When a thin film exposing the (010) face of Fe2PVO7 (~8 Å thick ({11-20} of the parent hexagonal lattice), outermost O replaced by S) is calculated with r2SCAN (remark: doubtful: the gap is so narrow that the bands may be crossed or inverted), the calculated band gap is 0.10 eV.
We ran HSE06 on the Cs2CuBrCl6(100) surface in I4/mmm (15.0 Å thick layer) and found that its calculated smallest direct gap is 1.588 eV.
We ran MACE-MPA-0 (machine-learned potential) on a vanadium-on-Al substitution (4-fold site) in rhombohedral aluminum carbide in R-3m (substituted fraction x = 1/36) and found that its substitution energy is -0.05 eV.
We ran r2SCAN on the (100) surface of CaCo2Si2N in I4/mmm (7.4 Å film) and found that its density of states within about 0.2 eV of the Fermi level is 0.541 states/eV per atom.
When a thin film exposing the (110) face of Sr2Au2Bi (thickness ≈ 14 Å, indices referred to the ordered cell) is calculated with HSE06 (remark: doubtful), the work function is 2.50 eV.
We ran HSE06 on Ta2WMn in Fm-3m and found that its density of states within about 0.4 eV of the Fermi level is 0.617 states/eV per atom, its shear modulus (Hill average) is 101.5 GPa, its Young's modulus (Hill average) is 268.0 GPa, its elastic constant C11 is 443.0 GPa, its elastic constant C12 is 151.6 GPa and its elastic constant C44 is 79.37 GPa.
When Sc8P3Te3S in R-3m is calculated with rev-vdW-DF2, the density of states within about 0.4 eV of the Fermi level is 0.539 states/eV per atom.
When BeAg2SiTe2Se2 in C2 is calculated with LDA, the median energy of the optical transitions is 3.985 eV.
When a freestanding sheet of ordered In0.5Ga0.5S in P63mc (2-layer) is calculated with HSE06@PBE, the calculated band gap is 2.28 eV.
When SrCuBiSe3 in P21/m is calculated with BEEF-vdW (remark: doubtful), the hole mass (harmonic mean over directions) is 1.268 m_e.
We ran OFR2 on a neutral P monovacancy (VP) (site 2 of 2) in Zr4P3S in R-3m (vs. pure elements, 32 atoms/cell) (remark: doubtful: it includes the strain energy of another functional's geometry) and found that its defect formation energy is 3.36 eV.
When a neutral Se monovacancy (VSe) (next to 2 As) in AlAsSe3 in C2/m (30 atoms/cell) is calculated with HSE06+D3(BJ) (remark: doubtful: the cell, or its vacuum, may be too small for this result), the calculated widest gap near the Fermi level is 0.401 eV and the calculated gap between filled and empty levels is 0.256 eV.
We ran r2SCAN on a Cu-on-Ni substitution (CuNi) in ZrNiSi in P4/nmm (substituted fraction x = 1/8) and found that its lattice constant a is 3.777 Å, its lattice constant c is 6.377 Å, its mean distance from the doped site to its 12 nearest neighbours is 2.641 Å and its change in volume per atom is 0.522 %.
We ran LDA on K8Au4P2BiSb in Imm2 (remark: doubtful) and found that its hole mass (harmonic mean over directions) is 1.031 m_e.
When a Ge-on-Al substitution (GeAl) (next to 3 Ni and 3 Pd) in Zr2PdNi3Al2 in P3m1 (substituted fraction x = 1/8) is calculated with HSE06, the density of states within about 0.4 eV of the Fermi level is 0.435 states/eV per atom.
When GdCoB2 in Cc is calculated with PBEsol, the density is 7.415 g/cm³, the mean distance to the nearest neighbour is 1.987 Å, the lattice constant a is 5.444 Å, the lattice constant b is 5.460 Å, the lattice constant c is 7.261 Å and the β of the conventional cell is 99.23 °.